Q: What does r²SCAN give for a Ge vacancy defect near the (001) Ge/HfO2 interface (at a depth of 7.5 Å in the Ge from interface 1, between its upper (001) surface and HfO2, site bound to 4 Ge) (remark: one site in one model; one charge is only metastable; not converged with the cell's size; the same calculation in HSE06 missed its lab check)?
A: The transition level above valence band of Ge (-2/-3) is 0.53 eV.